First-principles data

Formula, Symmetry, Case, Method, Remark, Wavenumber of the lowest-lying optical phonon at the Brillouin zone centre (negative if imaginary) [cm⁻¹]
HgP2, "I4122, No. 98", -, DFT-PBEsol, -, 23.88
As2In4PSb, "P-4m2, No. 115", -, DFT-r2SCAN, -, 40.22
HfV10Zr, "C2/m, No. 12", (001) in-plane biaxial strain of +1.6%, DFT-PBEsol, -, -74.15
AgSe2Tl, "R-3m, No. 166", (11-20) in-plane biaxial strain of +1.2%, DFT-PBEsol, -, 55.01
HgPbS, "Pmn21, No. 31", -, DFT-PBEsol, -, 10.53
TiPtSi, P63mc, -, DFT-PBEsol, -, 96.48
Cd5HgS2Te4, P3m1, -, PET-OMat-S (machine-learned potential), -, 17.65
wolframite-type NiMoO4, P2/c, "+2.4% uniaxial strain along [100], other dimensions held", PET-OMat-S (machine-learned potential), not the ground state, 102.2